Calculated properties

With HSE, we obtain for In3SbTe2 (I4/mmm) an enthalpy of formation of -0.27 eV atom⁻¹. With SCAN, we obtain for ZnRu2P (#123) a calculated electronic band gap of 0.00 eV. With PET-MAD-S 1.6 (machine-learned potential), we obtain for IrPtMo5Nb (#25) an enthalpy of formation of -0.17 eV atom⁻¹. With PBEsol+DMFT, we obtain for γ-MoC ((10-10) in-plane biaxial strain of +1%) a largest paramagnetic-state d-shell local moment at long times of 0.000 Bohr magnetons, a largest unscreened (instantaneous) d-shell local moment of 1.706 Bohr magnetons and a QP mass enhancement of 1.061. With WC, we obtain for ScS (#194) an electronic density of states near the Fermi level (within about 0.4 eV) of 0.639 states/eV per atom. With PET-OMat-S (machine-learned potential), we obtain for ZrIr2Zn (P4/mmm) (remark: without LO-TO splitting) a highest-frequency Γ mode without LO–TO splitting of 209 cm^-1. With PET-OMat-S (machine-learned potential), we obtain for Al6GaSb7 (#160) an enthalpy of formation of -0.15 eV atom⁻¹. Calculations on RhMnHf2 (#123) (under uniaxial strain of +1.6% in the [110] direction) with GGA-PBEsol yield a lowest zone-centre optic mode frequency (negative when imaginary) of 78.62 cm^-1. Calculations on InCuGeS4 (#82) with r²SCAN yield a lowest zone-centre optic mode frequency (negative when imaginary) of 84.14 cm^-1, an average electronic part of the relative permittivity of 6.673 and an isotropically averaged refractive index n(λ → ∞) of 2.583. Calculations on PtRuW2 (#139) with r²SCAN yield a bulk resistivity at room temperature of 10.1 μΩ cm. Calculations on BiCaBaAsO6 (#146) (lattice parameters set to BaCaBiSbO6 values) with HSE yield a calculated electronic band gap of 2.74 eV. With GGA-PBEsol, we obtain for Ti2RuAl3 (P3m1) (remark: without LO-TO splitting) a highest-frequency Γ mode without LO–TO splitting of 349 cm^-1. Calculations on GaCuPd2 (#123) with GGA-PBEsol yield a compression modulus of 181 GPa. Calculations on YScCu2O4 (P-3m1) with GGA-PBEsol yield a static dielectric constant of 13.8. With GGA-PBEsol, we obtain for ordered CsKS0.5Se0.5 (#160) a maximum zone-centre vibrational frequency of the computational cell of 168.3 cm^-1 and a mixing enthalpy with respect to R-3m Cs4SSe and R-3m K4SSe of 35.59 meV atom⁻¹. Calculations on Ca2HgNBi (P4/mmm) with HSE yield an electronic density of states near the Fermi level (within about 0.2 eV) of 0.205 states/eV per atom, a Hill-averaged shear modulus GH of 32.49 GPa, an E_VRH of 83.05 GPa, an elastic constant C11 of 109.9 GPa, an elastic constant C12 of 25.30 GPa and an elastic constant C13 of 48.54 GPa.